DFT results

DFT-r2SCAN gives Sc2CuAu2ZnAl2 (P-4m2) an interband ε2 at 0.5 eV of 15, an interband ε2 at 0.75 eV of 24, an interband ε2 at 1 eV of 25, an interband ε2 at 1.25 eV of 28, an interband ε2 at 1.5 eV of 32 and an interband ε2 at 2 eV of 19.